Computed values

formula	system	theory	remark	Ga 1s binding energy shift in the initial-state approximation, relative to the Ga mean in the pristine film [eV]	defect-induced initial-state shift in the Ga 1s binding energy of the same atom [eV]
amorphous In-Ga-Zn-O (In:Ga:Zn = 1:4:1)	Ga atom (bonded to 5 O; to 4 O without the defect; 2.47 Å from the defect) at interstitial H (charge -1; as a hydroxyl; nearest metals Ga at 2.4 Å, Ga at 2.5 Å, In at 2.6 Å, Ga at 2.7 Å and In at 2.9 Å)	DFT-r2SCAN	not checked against measurements; a learned potential made the glass; metals trap two of the electrons, and in HSE06 such forms are almost never as stable as charge +1; includes a lasting rearrangement of the glass; without the cell's charged background, about 0.2 eV higher per unit of positive charge; with the core hole its sign may differ	0.01	-0.12
amorphous InGaZnO4 (cooled at 3 K/ps)	Ga atom (bonded to 4 O; 3.98 Å from the defect) at an O vacancy (charge 0; the missing O was bonded to 2 Ga and 1 Zn; nearest metals Ga at 1.4 Å, Zn at 1.4 Å, Ga at 2.1 Å, Zn at 3.5 Å and Zn at 3.6 Å)	DFT-r2SCAN	not checked against measurements; a learned potential made the glass; with the core hole its sign may differ	-0.11	0.01
am-Ga2O3	Ga atom (bonded to 4 O; 2.97 Å from the defect) at interstitial H (charge -1; as H on metal; nearest metals Ga at 1.6 Å, Ga at 2.8 Å, Ga at 2.9 Å, Ga at 3.0 Å and Ga at 3.2 Å)	DFT-r2SCAN	not checked against measurements; a learned potential made the glass; usually not the lowest form at this charge; without the cell's charged background, about 0.2 eV higher per unit of positive charge; with the core hole its sign may differ	0.52	0.00
amorphous In-Ga-Zn-O (In:Ga:Zn = 4:2:3)	Ga atom (bonded to 4 O; 2.83 Å from the defect) at interstitial H (charge -1; as a hydroxyl; nearest metals Zn at 2.6 Å, In at 2.6 Å, In at 2.7 Å, Ga at 2.8 Å and Ga at 3.1 Å)	DFT-r2SCAN	not checked against measurements; a learned potential made the glass; it may ionize in a larger cell; metals trap two of the electrons, and in HSE06 such forms are almost never as stable as charge +1; without the cell's charged background, about 0.2 eV higher per unit of positive charge; with the core hole its sign may differ	-0.01	0.11
amorphous In-Ga-Zn-O (In:Ga:Zn = 3:2:1)	Ga atom (bonded to 4 O; 3.20 Å from the defect) at interstitial H (charge -1; as H on metal; nearest metals In at 1.7 Å, Zn at 2.8 Å, In at 3.1 Å, Ga at 3.2 Å and Ga at 3.2 Å)	DFT-r2SCAN	not checked against measurements; a learned potential made the glass; usually not the lowest form at this charge; without the cell's charged background, about 0.2 eV higher per unit of positive charge; with the core hole its sign may differ	-0.27	-0.16
amorphous In-Ga-Zn-O (In:Ga:Zn = 2:1:1)	Ga atom (bonded to 4 O; 2.71 Å from the defect) at interstitial H (charge -1; as H on metal; nearest metals Zn at 1.7 Å, In at 2.0 Å, Ga at 2.7 Å, In at 3.2 Å and In at 3.3 Å)	DFT-r2SCAN	not checked against measurements; a learned potential made the glass; usually not the lowest form at this charge; without the cell's charged background, about 0.2 eV higher per unit of positive charge; with the core hole its sign may differ	0.28	0.04
amorphous In-Ga-Zn-O (In:Ga:Zn = 3:1:1)	Ga atom (bonded to 4 O; 3.34 Å from the defect) at an O vacancy (charge 0; the missing O was bonded to 2 In and 2 Zn; nearest metals In at 1.7 Å, Zn at 2.1 Å, In at 2.2 Å, Zn at 2.6 Å and Ga at 3.2 Å)	DFT-r2SCAN	not checked against measurements; a learned potential made the glass; with the core hole its sign may differ	0.09	0.09
a-InGaO (In:Ga = 1:1)	Ga atom (bonded to 4 O; to 5 O without the defect; 2.43 Å from the defect) at interstitial H (charge -1; as a hydroxyl; nearest metals Ga at 2.4 Å, In at 2.6 Å, In at 2.7 Å, Ga at 2.8 Å and Ga at 2.9 Å)	DFT-r2SCAN	not checked against measurements; a learned potential made the glass; the structure isn't a minimum in HSE06; metals trap two of the electrons, and in HSE06 such forms are almost never as stable as charge +1; includes a lasting rearrangement of the glass; without the cell's charged background, about 0.2 eV higher per unit of positive charge; with the core hole its sign may differ	0.24	0.11
amorphous In-Ga-Zn-O (In:Ga:Zn = 2:1:2)	Ga atom (bonded to 4 O; 3.69 Å from the defect) at an O vacancy (charge +2; the missing O was bonded to 2 In, 1 Ga and 1 Zn; nearest metals Zn at 2.0 Å, Ga at 2.4 Å, In at 2.4 Å, In at 2.4 Å and Zn at 3.2 Å)	DFT-r2SCAN	not checked against measurements; a learned potential made the glass; includes a lasting rearrangement of the glass; without the cell's charged background, about 0.2 eV higher per unit of positive charge; with the core hole its sign may differ	0.12	0.14
a-GaZnO (Ga:Zn = 2:1)	Ga atom (neighbours O at 1.84, 1.85, 1.89, 1.95 and 2.28 Å; nearest metal Ga at 2.90 Å; 2.37 Å from the defect) at interstitial H (charge +1; as a hydroxyl; nearest metals Ga at 2.4 Å, Zn at 2.5 Å, Zn at 2.5 Å, Ga at 2.7 Å and Ga at 2.8 Å)	DFT-r2SCAN	not checked against measurements; a learned potential made the glass; without the cell's charged background, about 0.2 eV higher per unit of positive charge; with the core hole its sign may differ	0.69	0.65
amorphous In-Ga-Zn oxide (In:Ga:Zn = 1:3:6)	Ga atom (bonded to 4 O; 3.29 Å from the defect) at an O vacancy (charge 0; the missing O was bonded to 1 Ga and 2 Zn; nearest metals Zn at 1.6 Å, Ga at 1.6 Å, Zn at 2.2 Å, Zn at 2.6 Å and Ga at 3.3 Å)	DFT-r2SCAN	not checked against measurements; a learned potential made the glass; with the core hole its sign may differ	-0.03	-0.01
amorphous In-Ga-Zn-O (In:Ga:Zn = 1:2:1)	Ga atom (bonded to 4 O; 3.02 Å from the defect) at an O vacancy (charge +2; the missing O was bonded to 2 Ga and 1 Zn; nearest metals Zn at 2.2 Å, Ga at 2.3 Å, Ga at 2.3 Å, Ga at 3.0 Å and Ga at 3.2 Å)	DFT-r2SCAN	not checked against measurements; a learned potential made the glass; without the cell's charged background, about 0.2 eV higher per unit of positive charge; with the core hole its sign may differ	-0.03	0.15
a-InGaO (In:Ga = 1:5)	Ga atom (neighbours O at 1.94, 1.94, 1.98, 1.98 and 2.00 Å; nearest metal Ga at 2.91 Å; 2.5 Å from the defect) at an O vacancy (charge +2; the missing O was bonded to 3 Ga; nearest metals Ga at 2.0 Å, Ga at 2.1 Å, Ga at 2.5 Å, In at 3.0 Å and Ga at 3.3 Å)	DFT-r2SCAN	not checked against measurements; a learned potential made the glass; without the cell's charged background, about 0.2 eV higher per unit of positive charge; with the core hole its sign may differ	0.77	0.42